First-principles data

With r2SCAN, we obtain for YAgAu2Ga2 (space group P-3m1) an absorptive part of the interband relative permittivity at 3 eV of 9.0 and an absorptive part of the interband relative permittivity at 5 eV of 6.8.